First-principles data

Task: estimate the hybrid DFT (HSE06) result for a chlorine atom occupying a carbon lattice site neighboring fluorine at an interstitial site in 4H-SiC (4H host, +1 charge state, spin-1/2 center at the carbon h site, symmetry close to C1).
Answer: total spin population on the C atoms 0.25 electrons, total spin population on the Cl atoms 0.02 electrons, total spin population on the F atoms 0.01 electrons and total spin population on the Si atoms 0.72 electrons

Q: What does hybrid DFT (HSE06) give for Y on C's site in C (Fd-3m) (charge +2, spin 3/2, about C3v symmetry) (remark: the ground state is unsure)?
A: The total spin population on the C atoms is 2.70 electrons and the total spin population on the Y atoms is 0.30 electrons.